DFT (r2SCAN) run on monoclinic SrAgSbS3 (P21/m) (remark: has imaginary modes) finished: wavenumber of the most imaginary phonon mode = -63 1/cm, phonon cut-off frequency ν_max = 298 1/cm, highest long-wavelength LO phonon frequency ωLO = 298 1/cm
r2SCAN+rVV10 run on monoclinic BaAuVTe3 (P21/m) (remark: has imaginary modes) finished: wavenumber of the most imaginary phonon mode = -68 1/cm, phonon cut-off frequency ν_max = 200 1/cm
r2SCAN+U run on tetragonal MnTiMoO6 (P42nm) (remark: has imaginary modes) finished: wavenumber of the most imaginary phonon mode = -163 1/cm, phonon cut-off frequency ν_max = 805 1/cm
DFT (r2SCAN) run on tetragonal Mo2B (I4/mcm) (remark: has imaginary modes) finished: wavenumber of the most imaginary phonon mode = -140 1/cm, phonon cut-off frequency ν_max = 575 1/cm
r2SCAN+rVV10 run on K2CuSb (Cmcm) (remark: has imaginary modes) finished: wavenumber of the most imaginary phonon mode = -19 1/cm, phonon cut-off frequency ν_max = 253 1/cm, highest long-wavelength LO phonon frequency ωLO = 253 1/cm
DFT (r2SCAN) run on malayaite (CaSnSiO5) (remark: has imaginary modes) finished: wavenumber of the most imaginary phonon mode = -24 1/cm, phonon cut-off frequency ν_max = 1005 1/cm, highest long-wavelength LO phonon frequency ωLO = 1005 1/cm
DFT (r2SCAN) run on tetragonal Fe5Si2B (I4/mcm) (remark: has imaginary modes) finished: wavenumber of the most imaginary phonon mode = -133 1/cm, phonon cut-off frequency ν_max = 505 1/cm
DFT (r2SCAN) run on hexagonal Ba3Ti3O6(BO3)2 (P-62m) (remark: has imaginary modes) finished: wavenumber of the most imaginary phonon mode = -162 1/cm, phonon cut-off frequency ν_max = 1376 1/cm, highest long-wavelength LO phonon frequency ωLO = 1375 1/cm
r2SCAN+U run on monoclinic MgFeSnF6 (C2) (remark: has imaginary modes) finished: wavenumber of the most imaginary phonon mode = -15 1/cm, phonon cut-off frequency ν_max = 522 1/cm, highest long-wavelength LO phonon frequency ωLO = 522 1/cm
r2SCAN+rVV10 run on tetragonal In2Te2S (I41md) (remark: has imaginary modes) finished: wavenumber of the most imaginary phonon mode = -15 1/cm, phonon cut-off frequency ν_max = 352 1/cm, highest long-wavelength LO phonon frequency ωLO = 350 1/cm
DFT (r2SCAN) run on SrO2 (Pnma) (remark: has imaginary modes) finished: wavenumber of the most imaginary phonon mode = -27 1/cm, phonon cut-off frequency ν_max = 884 1/cm
DFT (r2SCAN) run on monoclinic BaAgRu2O8 (C2/m) (remark: has imaginary modes) finished: wavenumber of the most imaginary phonon mode = -73 1/cm
DFT (r2SCAN) run on monoclinic Ca3Ag2F8 (P2/m) (remark: has imaginary modes) finished: wavenumber of the most imaginary phonon mode = -18 1/cm, phonon cut-off frequency ν_max = 454 1/cm, highest long-wavelength LO phonon frequency ωLO = 454 1/cm
DFT (r2SCAN) run on BiTaO4 (I41/a) (remark: has imaginary modes) finished: wavenumber of the most imaginary phonon mode = -28 1/cm, phonon cut-off frequency ν_max = 823 1/cm
r2SCAN+rVV10 run on rhombohedral Ho7PtI12 (R-3) (remark: has imaginary modes) finished: wavenumber of the most imaginary phonon mode = -37 1/cm
DFT (r2SCAN) run on monoclinic CaY2F8 (C2/m) (remark: has imaginary modes) finished: wavenumber of the most imaginary phonon mode = -117 1/cm, phonon cut-off frequency ν_max = 520 1/cm, highest long-wavelength LO phonon frequency ωLO = 520 1/cm
r2SCAN+rVV10 run on monoclinic SnTe2S6 (C2/m) (remark: has imaginary modes) finished: wavenumber of the most imaginary phonon mode = -82 1/cm, phonon cut-off frequency ν_max = 334 1/cm, highest long-wavelength LO phonon frequency ωLO = 332 1/cm
DFT (r2SCAN) run on Zr6Pd7Ga16 (Fm-3m) (remark: has imaginary modes) finished: wavenumber of the most imaginary phonon mode = -44 1/cm, phonon cut-off frequency ν_max = 254 1/cm
DFT (r2SCAN) run on tetragonal KNaWO2F4 (P4/nmm) (remark: has imaginary modes) finished: wavenumber of the most imaginary phonon mode = -41 1/cm, phonon cut-off frequency ν_max = 965 1/cm, highest long-wavelength LO phonon frequency ωLO = 965 1/cm
DFT (r2SCAN) run on rhombohedral NaAg2RhF6 (R-3) (remark: has imaginary modes) finished: wavenumber of the most imaginary phonon mode = -20 1/cm, phonon cut-off frequency ν_max = 564 1/cm, highest long-wavelength LO phonon frequency ωLO = 564 1/cm
r2SCAN+rVV10 run on PbTe (P63/mmc) (remark: has imaginary modes) finished: wavenumber of the most imaginary phonon mode = -57 1/cm, phonon cut-off frequency ν_max = 123 1/cm
r2SCAN+rVV10 run on trigonal TiP2O6F2 (P-3m1) (remark: has imaginary modes) finished: wavenumber of the most imaginary phonon mode = -47 1/cm, phonon cut-off frequency ν_max = 1317 1/cm, highest long-wavelength LO phonon frequency ωLO = 1297 1/cm
r2SCAN+U run on monoclinic FeSbF4 (C2/m) (remark: has imaginary modes) finished: wavenumber of the most imaginary phonon mode = -89 1/cm
DFT (r2SCAN) run on Gd5Pt3 (P63/mcm) (remark: has imaginary modes) finished: wavenumber of the most imaginary phonon mode = -47 1/cm, phonon cut-off frequency ν_max = 156 1/cm